{"compound": "In3Rb2", "space_group": "I4/mmm", "method": "r²SCAN", "1D u_rms(Rb) at 0 K [Å]": 0.065, "1D u_rms(In) at 0 K [Å]": 0.052}
{"compound": "Ca2CuF2O2", "space_group": "I4/mmm", "method": "r²SCAN", "1D u_rms(Ca) at 0 K [Å]": 0.047, "1D u_rms(Cu) at 0 K [Å]": 0.038, "1D u_rms(O) at 0 K [Å]": 0.060, "1D u_rms(F) at 0 K [Å]": 0.061}
{"compound": "anti-K2NiF4-type Br2K4O", "method": "r2SCAN+rVV10", "1D u_rms(K) at 0 K [Å]": 0.073, "1D u_rms(O) at 0 K [Å]": 0.066, "1D u_rms(Br) at 0 K [Å]": 0.060}
{"compound": "CaMn2O8Sr3", "space_group": "P4mm", "method": "r2SCAN+U", "1D u_rms(Sr) at 0 K [Å]": 0.037, "1D u_rms(Ca) at 0 K [Å]": 0.051, "1D u_rms(Mn) at 0 K [Å]": 0.034, "1D u_rms(O) at 0 K [Å]": 0.058}
{"compound": "As2Cl9Cs2Rb", "space_group": "P-3m1", "method": "r2SCAN+rVV10", "1D u_rms(Cs) at 0 K [Å]": 0.050, "1D u_rms(Rb) at 0 K [Å]": 0.067, "1D u_rms(As) at 0 K [Å]": 0.047, "1D u_rms(Cl) at 0 K [Å]": 0.068}
{"compound": "Zr2CN", "space_group": "P4/mmm", "method": "r²SCAN", "1D u_rms(Zr) at 0 K [Å]": 0.032, "1D u_rms(C) at 0 K [Å]": 0.052, "1D u_rms(N) at 0 K [Å]": 0.052}
{"compound": "Li2TaNbO6", "space_group": "R3", "method": "r²SCAN", "1D u_rms(Li) at 0 K [Å]": 0.089, "1D u_rms(Ta) at 0 K [Å]": 0.028, "1D u_rms(Nb) at 0 K [Å]": 0.032, "1D u_rms(O) at 0 K [Å]": 0.055}
{"compound": "GeSi", "space_group": "Pmma", "method": "r²SCAN", "1D u_rms(Ge) at 0 K [Å]": 0.040, "1D u_rms(Si) at 0 K [Å]": 0.048}